Calculated properties

r²SCAN gives V₃Ni₂Pd₂As₄ in Pm, #6 a V 3d PDOS per atom integrated over occupied states of 3.9, a mean energy of the filled vanadium 3d states measured from the Fermi level of -1.89 eV, a Ni 3d PDOS per atom integrated over occupied states of 8.8, a mean energy of the filled nickel 3d states measured from the Fermi level of -2.56 eV, a Pd 4d PDOS per atom integrated over occupied states of 9.1 and a mean energy of the filled palladium 4d states measured from the Fermi level of -3.95 eV. r²SCAN predicts that Ca₂Pt₂InSn₃ in Cm, #8 has a modulus of elasticity in shear of 35.7 GPa, a Young modulus of 92.2 GPa, a Poisson's ratio of 0.29, a calculated density of 8.58 g/cm3, a bulk modulus B of 71.0 GPa and a universal anisotropy factor A_U of 0.99. r²SCAN predicts that VCo2Pt6 in Fmmm has a saturation magnetization of 0.35 T and a spin polarization at the Fermi level of -42 %. r²SCAN predicts that Ca₂MnIr₂ in Immm, #71 has a distance between nearest iridium atoms of 2.55 Å, a NN Mn–Ir separation of 2.56 Å and a NN Ca–Ir separation of 3.06 Å. r²SCAN gives Hf6CO in C2/m a C-site V_zz of -0.56 ×10²¹ V/m², a C-site field-gradient asymmetry parameter of 0.59, an O-site V_zz of -0.96 ×10²¹ V/m², an O-site field-gradient asymmetry parameter of 0.23, an absolute value of eQV_zz/h at the oxygen nucleus of 0.594 MHz and a highest-frequency O NQR line of 0.176 MHz. r²SCAN predicts that TaCoB in P2₁/m, #11 has a volume of 10.8 A^3/atom. r²SCAN+U+rVV10 predicts that KCo₂PdCl₈ in P-1, #2 has a total magnetic moment per atom of 0.42 μB/atom. r²SCAN gives La₂IrGa₈ in P4/mmm, #123 a real part ε_1 of the complex permittivity for 633 nm light of -5.7 and an imaginary permittivity ε″ at 633 nm of 23. r²SCAN+rVV10 gives Cs6HF5 in C2/m a NN Cs–F separation of 2.93 Å and a NN Cs–H separation of 3.05 Å. r²SCAN+rVV10 predicts that C₂₀H₂₀N₁₀NiO₂S₄ in P-1, #2 has a formation enthalpy of -0.16 eV per atom. r²SCAN predicts that Zr6Sn2P in P-62m has an average Bader volume per Zr atom of 18.1 Å³, an average Bader volume per Sn atom of 30.7 Å³ and an average Bader volume per P atom of 23.0 Å³. r²SCAN+rVV10 gives NaSc₃Cl₈ in R-3m, #166 a Na-site V_zz of 0.07 ×10²¹ V/m², a Na-site field-gradient asymmetry parameter of 0.00, an absolute value of eQV_zz/h at the sodium nucleus of 0.174 MHz, a highest-frequency Na NQR line of 0.087 MHz, a Sc-site V_zz of -0.38 ×10²¹ V/m² and a Sc-site field-gradient asymmetry parameter of 0.33. r²SCAN predicts that Y₃PtCu₃ in Imm2, #44 has a real part ε_1 of the complex permittivity for 633 nm light of -9.0 and an imaginary permittivity ε″ at 633 nm of 11. HSE06 gives Cd5V3O(PO4)6 in C2/c a largest absolute integrated magnetization in any V atomic sphere of 1.50 μB and a largest absolute integrated magnetization in any O atomic sphere of 0.10 μB. r²SCAN+U+rVV10 predicts that BaMnH₂Cl₈ in C2/m, #12 has a mean Bader charge on barium atoms of 1.66 e, a mean Bader charge on manganese atoms of 1.66 e, a mean Bader charge on hydrogen atoms of 0.42 e and a mean Bader charge on chlorine atoms of -0.52 e. r²SCAN+rVV10 gives KLu₅Se₈ in C2/m, #12 a m_h* (∥ b) of 0.40 m0, a m* of holes at 8° from the normal to (100) of 0.86 m0 and a hole band mass in a direction inclined at 8° to [001] of 1.7 m0. r²SCAN gives CdZnO₂ in Pna2₁, #33 a r2SCAN band gap without spin-orbit coupling of 0.48 eV. r²SCAN shifted to the HSE06 gap + spin-orbit coupling gives Rb₈I₃BrCl₄ in R-3m, #166 an E_onset (direct absorption, α = 1/μm) of 4.90 eV, a calculated excess of the optical onset over the energy gap of 0.20 eV, an E_onset (direct absorption, α = 10/μm) of 6.02 eV, a direct-transition absorption coefficient α(589 nm) of 0.00 per μm and an ideal solar cell efficiency η (thickness L = 0.5 μm, direct absorption) of 0.0 %. r²SCAN gives VMn₂Pd₆ in Fmmm, #69 a bulk resistivity times mean free path along the axis where the product is largest of 36.7 ×10⁻¹⁶ Ω m². r²SCAN gives Li3BaCrN3 in R-3 a Li-site V_zz of 0.103 ×10²¹ V/m², a Li-site field-gradient asymmetry parameter of 0.94, an absolute value of eQV_zz/h at the lithium nucleus of 0.099 MHz, a highest-frequency Li NQR line of 0.057 MHz, a Ba-site V_zz of -14.3 ×10²¹ V/m² and a Ba-site field-gradient asymmetry parameter of 0.00. HSE06 gives KTi₂H₂F₁₁ in P-1, #2 a calculated minimum direct band gap of 6.83 eV and a calculated band gap in the presence of spin-orbit coupling of 6.83 eV. r²SCAN predicts that K2EuNb5O15 in Pbam has a modulus of elasticity in shear of 89.0 GPa, a Young modulus of 225 GPa, a Poisson's ratio of 0.27, a calculated density of 5.02 g/cm3, a bulk modulus B of 159 GPa and a universal anisotropy factor A_U of 0.28. r²SCAN predicts that Ba2InGa in P4/mmm has an average Bader volume per Ba atom of 30.9 Å³, an average Bader volume per In atom of 45.6 Å³ and an average Bader volume per Ga atom of 40.5 Å³. r²SCAN predicts that Cd₃GeSe₂F₆ in C2/m, #12 has an n-type DOS effective mass of 0.32 m0, an effective density of states at the conduction band edge at 300 K of 4.6e+18 cm⁻³, an energy separation to the next conduction band of 1.96 eV, a m_h* of 2.8 m0, a m_h* (DOS) of 5.8 m0 and an effective valence band density of states (300 K) of 3.5e+20 cm⁻³. r²SCAN gives Au₇Zn₂Ga₂ in Imm2, #44 a reflectivity (450 nm) of 69 %, a reflectivity (550 nm) of 71 %, a reflectivity (633 nm) of 76 % and a reflectivity (650 nm) of 77 %. r²SCAN+U predicts that Ti3NbO8 in Cmc21 has a Nb-site V_zz of 2.37 ×10²¹ V/m², a Nb-site field-gradient asymmetry parameter of 0.77, an absolute value of eQV_zz/h at the niobium nucleus of 18.3 MHz and a highest-frequency Nb NQR line of 2.90 MHz. r²SCAN predicts that Au₁₂Zn₅Al₂ in C2/m, #12 has an Au 5d contribution to N(E_F) in states per eV per Au atom of 0.067, a Zn 3d contribution to N(E_F) in states per eV per Zn atom of 0.005 and an Al 3p contribution to N(E_F) in states per eV per Al atom of 0.31. r²SCAN gives Sr₂NiPd₃Sn₄ in P-4m2, #115 a volume-normalised absorption cross-section of a small spherical particle in water over 400–700 nm of 35 μm²/μm³ and a volume-normalised absorption cross-section of a small spherical particle in water over 700–1350 nm of 4.9 μm²/μm³. r²SCAN predicts that ZrMnC in P-62m, #189 has a bulk modulus B_0 of 182 GPa. r²SCAN gives Pt₃As₂ in Ibam, #72 a bulk resistivity times mean free path along the axis where the product is largest of 27.7 ×10⁻¹⁶ Ω m². r²SCAN predicts that Ba₃Mg₂Au₄Ga₂ in P-3m1, #164 has a reflectivity (450 nm) of 69 %, a reflectivity (550 nm) of 66 %, a reflectivity (633 nm) of 62 % and a reflectivity (650 nm) of 62 %. r²SCAN predicts that ScZnGaSn in Pmmm, #47 has a Sc-site V_zz of -0.74 ×10²¹ V/m², a Sc-site field-gradient asymmetry parameter of 0.64, an absolute value of eQV_zz/h at the scandium nucleus of 3.95 MHz, a highest-frequency Sc NQR line of 0.809 MHz, a Zn-site V_zz of 2.51 ×10²¹ V/m² and a Zn-site field-gradient asymmetry parameter of 0.10.